Calculated properties

- O5 Se2 Zn1(001) [Pbcn, #60], outermost layer Se, subsurface O, from the bulk band edges: HSE CBM depth below vacuum 2.20 eV
- F2 O4 Pb2 S1(31-1) [C2/c, #15], outermost layer PbO<sub>3</sub>F, subsurface S, from the bulk band edges: HSE CBM depth below vacuum 1.86 eV